Simulation summary

PtSbS in Pca2$_{1}$, Mössbauer signal from 121Sb nuclei
functional: r2SCAN
isomer shift against InSb (Sb): -0.89 mm/s
quadrupole coupling (Sb): -10.99 mm/s
field gradient Vzz (Sb): 25.1 ×10²¹ V/m²
field gradient's asymmetry (Sb): 0.33

half-Heusler NiTiSb, Mössbauer signal from 121Sb nuclei
functional: r2SCAN
isomer shift against InSb (Sb): 2.88 mm/s
quadrupole coupling (Sb): 0.12 mm/s
field gradient Vzz (Sb): -0.26 ×10²¹ V/m²
field gradient's asymmetry (Sb): 0.00

Hf3Ti7Ga3Sb3 in P-62m, 121Sb Mössbauer spectrum
functional: r2SCAN
isomer shift against InSb (Sb): 2.28 mm/s
quadrupole coupling (Sb): -5.73 mm/s
field gradient Vzz (Sb): 13.1 ×10²¹ V/m²
field gradient's asymmetry (Sb): 0.51

tantalum niobium antimonide TaNb$_{14}$Sb in P4/mmm, Mössbauer signal from 121Sb nuclei
functional: r2SCAN
isomer shift against InSb (Sb): 2.74 mm/s
quadrupole coupling (Sb): 0.21 mm/s
field gradient Vzz (Sb): -0.49 ×10²¹ V/m²
field gradient's asymmetry (Sb): 0.00

Ti4MnSb2 in I4/mcm, 121Sb Mössbauer spectrum
functional: r2SCAN
isomer shift against InSb (Sb): 1.12 mm/s
quadrupole coupling (Sb): -4.01 mm/s
field gradient Vzz (Sb): 9.15 ×10²¹ V/m²
field gradient's asymmetry (Sb): 0.10

rhodium zinc antimonide Rh$_{6}$Zn$_{5}$Sb in Immm, Mössbauer signal from 121Sb nuclei
functional: r2SCAN
isomer shift against InSb (Sb): 3.53 mm/s
quadrupole coupling (Sb): 0.89 mm/s
field gradient Vzz (Sb): -2.03 ×10²¹ V/m²
field gradient's asymmetry (Sb): 0.29

SbOF$_{3}$ in P4$_{2}$/mnm, Mössbauer signal from 121Sb nuclei
functional: r2SCAN+rVV10
isomer shift against InSb (Sb): 9.56 mm/s
quadrupole coupling (Sb): 6.88 mm/s
field gradient Vzz (Sb): -15.7 ×10²¹ V/m²
field gradient's asymmetry (Sb): 0.52

arsenopyrite-type RuSbTe, Mössbauer signal from 121Sb nuclei
functional: r2SCAN
isomer shift against InSb (Sb): -0.29 mm/s
quadrupole coupling (Sb): -13.36 mm/s
field gradient Vzz (Sb): 30.5 ×10²¹ V/m²
field gradient's asymmetry (Sb): 0.32

Ti2SbSe6 in C2/m, 121Sb Mössbauer spectrum
functional: r2SCAN+rVV10
isomer shift against InSb (Sb): -2.45 mm/s
quadrupole coupling (Sb): -1.86 mm/s
field gradient Vzz (Sb): 4.23 ×10²¹ V/m²
field gradient's asymmetry (Sb): 0.33

In4Sb3As in P-43m, 121Sb Mössbauer spectrum
functional: r2SCAN+rVV10
isomer shift against InSb (Sb): 0.49 mm/s
quadrupole coupling (Sb): 1.52 mm/s
field gradient Vzz (Sb): -3.46 ×10²¹ V/m²
field gradient's asymmetry (Sb): 0.00

CmSbSe in P4/nmm, Mössbauer signal from 121Sb nuclei
functional: r2SCAN+rVV10
isomer shift against InSb (Sb): -0.99 mm/s
quadrupole coupling (Sb): 18.23 mm/s
field gradient Vzz (Sb): -41.6 ×10²¹ V/m²
field gradient's asymmetry (Sb): 0.00

strontium gold antimonide SrAuSb in P-6m2, Mössbauer signal from 121Sb nuclei
functional: r2SCAN+rVV10
isomer shift against InSb (Sb): 1.41 mm/s
quadrupole coupling (Sb): 9.93 mm/s
field gradient Vzz (Sb): -22.6 ×10²¹ V/m²
field gradient's asymmetry (Sb): 0.00

freieslebenite (PbAgSbS$_{3}$), Mössbauer signal from 121Sb nuclei
functional: r2SCAN
isomer shift against InSb (Sb): -5.56 mm/s
quadrupole coupling (Sb): 7.24 mm/s
field gradient Vzz (Sb): -16.5 ×10²¹ V/m²
field gradient's asymmetry (Sb): 0.41

ZnSrSbBr in R-3m, Mössbauer signal from 121Sb nuclei
functional: r2SCAN+rVV10
isomer shift against InSb (Sb): 1.40 mm/s
quadrupole coupling (Sb): 2.95 mm/s
field gradient Vzz (Sb): -6.72 ×10²¹ V/m²
field gradient's asymmetry (Sb): 0.00

ScPd8Sb2 in C2/m, 121Sb Mössbauer spectrum
functional: r2SCAN
isomer shift against InSb (Sb): 0.95 mm/s
quadrupole coupling (Sb): 3.79 mm/s
field gradient Vzz (Sb): -8.65 ×10²¹ V/m²
field gradient's asymmetry (Sb): 0.48

yttrium scandium antimonide Y$_{3}$ScSb$_{2}$ in Immm, Mössbauer signal from 121Sb nuclei
functional: r2SCAN+rVV10
isomer shift against InSb (Sb): 1.99 mm/s
quadrupole coupling (Sb): 0.79 mm/s
field gradient Vzz (Sb): -1.81 ×10²¹ V/m²
field gradient's asymmetry (Sb): 0.31